Simulation summary

SrPbW2Se8 (space group I-4) was studied in evGW0@r²SCAN, where its computed smallest direct gap equals 1.634 eV. KLaIn₂Cl₆ (space group R3) was studied in B3PW91, where its computed smallest direct gap equals 5.217 eV.